We ran PBE on R-Nb2O5(100) surface (6.5 Å film) and found that its electron affinity is 3.75 eV. In experiments on Nb2O5 (phase not stated), the electron affinity is 4.33 eV.
When a sheet of FeCoO4 (space group P2/m) (2 layers) is calculated with optB88-vdW, the work function is 7.73 eV.
We ran MACE-MPA-0 (machine-learned potential) on the neutral Mo_Te defect in ordered MoS1.5Te0.5 (space group P3m1) (24-atom cell, from the pure elements) (remark: doubtful: it includes the strain energy of another functional's geometry) and found that its formation energy is 2.50 eV.
We ran PBEsol on the Li_Au defect in PtAu (space group P-6m2) (1 in 18) and found that its density of states within about 0.4 eV of the Fermi level is 0.570 states/eV per atom.
We ran PBEsol on vanadium at the Mo position in a sheet of WMoS2Te2 (under +2.4% of biaxial strain in its plane, 25% V) and found that its height between the outermost atoms is 3.628 Å, its mean distance from the doped site to its 6 nearest neighbours is 2.489 Å and its change in area per atom is 0.000 %.
When the neutral Te_Pt defect in PtTe (space group R-3m) (28-atom cell, Te-rich) is calculated with PET-OMat-S (machine-learned potential), the formation energy is 0.38 eV.
When CdMnS2(11-20) surface (space group R3m) (4.1 Å film) is calculated with HSE06 (remark: not the ground state), the ionization potential is 5.84 eV.
When Zn3Al2N4 (space group C2/c) is calculated with r2SCAN, the calculated band gap is 1.56 eV.
When a two-dimensional crystal of Sn2Pt2Se3S5 is calculated with PBEsol (remark: doubtful), the ionization potential is 5.62 eV.
When the neutral V_Hf defect in HfNbCN (space group P4/mmm) (under +1.5% of biaxial strain in the (001) plane (on the ordered crystal's own axes), 32-atom cell) is calculated with PBE, the density of states within about 0.4 eV of the Fermi level is 0.334 states/eV per atom.
When dhcp Co(0001) surface (6.0 Å film) is calculated with PBE, the magnetic moment is 1.73 μB/atom.
When SnSi4C3Ge2(11-20) surface (space group R3m) (5.3 Å film) is calculated with r2SCAN (remark: doubtful: it includes the strain energy of another functional's geometry), the surface energy is 0.98 J/m2.